| crystal | symmetry | functional | density [g/cc] | energy above the convex hull of competing phases [meV atom⁻¹] | cohesive energy Ec [eV per atom] | experiment |
|---|---|---|---|---|---|---|
| CdMnTe2 | No. 26 | r²SCAN+rVV10 | 5.37 | 9 | 2.98 | - |
| CaAl2O4 | No. 11 | r²SCAN | 3.48 | 12 | 6.26 | CaAl2O4 (P21/c): density 2.98 g/cm³ (printed as relative density) |